compound & system & method & remark & mean bond length of O bound to 2 cations (at the surface) [Å] & mean Bader charge of O bound to 2 cations (at the surface) [e] & mean bond length of O bound to 4 cations (at the surface) [Å] & mean Bader charge of O bound to 4 cations (at the surface) [e] \\
\hline
M-phase (P21/c) Hf0.5Zr0.5O2 (010) film with 4 layers of metal ions and vacuum on both sides & alternating Hf/Zr atomic layers, clean surfaces & r2SCAN+rVV10 & not checked against measurements; the film left that phase as it relaxed, and what it became depends on the search & 1.98 & -1.24 & 2.23 & -1.37 \\